With DFT-r2SCAN, we obtain for an O atom (bonded to 3 Ga; 2.66 Å from the defect) at interstitial H (charge +1; as a hydroxyl; nearest metals Ga at 2.3 Å, Ga at 2.6 Å, In at 2.8 Å, In at 3.1 Å and In at 3.1 Å) in non-crystalline InGaZnO4 formed by cooling at 3 kelvin per picosecond (remark: such values missed their lab check; a learned potential made the glass) a ¹⁷O quadrupole coupling constant (C_Q) of 5.48 MHz and an electric field gradient asymmetry parameter of 0.30.